First-principles data

When the reactant complex of the gas-phase reaction Hf(N(CH3)2)3Cp + C6H5OH → Hf(OC6H5)(N(CH3)2)3 + CpH (singlet; second reactant: a molecular model of a phenolic hydroxyl; surface modeled: an oxidised carbon mask, or a resist) is calculated with ωB97M-V//ωB97X-D3(BJ) (remark: not checked against measurements), the enthalpy minus the summed enthalpies of the isolated reactants, all at 298 K is -45.4 kJ/mol.
When the product complex of the gas-phase ligand exchange Pt(acac)2 + AlH3 → PtH(acac) + AlH2(acac) (singlet; acac: acetylacetonate) is calculated with PW6B95-D3(BJ)//ωB97X-D3(BJ) (remark: not checked against measurements), the enthalpy minus the summed enthalpies of the isolated reactants, all at 298 K is -193.0 kJ/mol.